Calculated properties

formula, case, theory, remark, conversion reaction energy [eV]
bare TiO2 anatase (101), "reaction Ti* + NbF5(g) → [1 Nb in Ti's place, with 1 F adsorbed]* + TiF4(g) at a top Ti atom (originally bonded to 5 O), 1.55 nm² supercell", ωB97M-V//r²SCAN+rVV10, not checked against measurements, -0.83
bare α-Al2O3(0001), "reaction Al* + TaCl5(g) → [1 Ta in Al's place, with 2 Cl adsorbed]* + AlCl3(g) at a top Al atom (originally bonded to 3 O), 1.37 nm² cell", r²SCAN+rVV10, not checked against measurements, -2.14
uncovered monoclinic HfO2 (-111), "reaction Hf* + TiCl4(g) → [1 Ti in Hf's place]* + HfCl4(g) at a top Hf atom (originally bonded to 6 O), 1.31 nm² supercell", rev-vdW-DF2//r²SCAN+rVV10, not checked against measurements, 0.67
bare hexagonal La2O3(0001), "reaction La* + NbF5(g) → [1 Nb in La's place, with 2 F adsorbed]* + LaF3(g) at a top La atom (originally bonded to 6 O), 1.20 nm² cell", r²SCAN+rVV10, not checked against measurements, -1.93
"β-Ga2O3 (010), clean surface", "reaction Ga* + 2 Zn(CH3)2(g) → [2 Zn in Ga's place, with 1 CH3 adsorbed]* + Ga(CH3)3(g) at a top Ga atom (originally bonded to 3 O), 1.37 nm² supercell", RPBE//r²SCAN+rVV10, "not checked against measurements; the surface is metastable, as it has a lower form", -1.56
pristine bixbyite In2O3(111) surface, "reaction In* + GeCl4(g) → [1 Ge in In's place, with 1 Cl adsorbed]* + InCl3(g) at a top In atom (originally bonded to 5 O), 1.78 nm² supercell", RPBE//r²SCAN+rVV10, not checked against measurements, -0.74
unpassivated NiO(100) surface, "reaction Ni* + AlCl3(g) → [1 Al in Ni's place, with 1 Cl adsorbed]* + NiCl2(g) at a top Ni atom (originally bonded to 5 O), 1.38 nm² supercell", r²SCAN+rVV10, not checked against measurements, -0.94
"wurtzite-type ZnO(10-10), clean surface", "reaction Zn* + GaCl3(g) → [1 Ga in Zn's place, with 1 Cl adsorbed]* + ZnCl2(g) at a top Zn atom (originally bonded to 3 O), 1.34 nm² supercell", ωB97M-V//r²SCAN+rVV10, not checked against measurements, -1.48